Task: estimate the Boltzmann transport at a constant relaxation time (r²SCAN's bands fitted to HSE06's, with spin-orbit coupling) result for NiHf2S4 (Fd-3m).
Answer: Fermi surface complexity factor at 300 K for a hole concentration of 10²⁰ cm⁻³ 10.6

Q: What does Boltzmann transport at a constant relaxation time (r²SCAN's bands fitted to HSE06's, with spin-orbit coupling) give for NaAc3GeTe3 (Pm-3m)?
A: The Fermi surface complexity factor at 300 K for a hole concentration of 10²⁰ cm⁻³ is 2.2.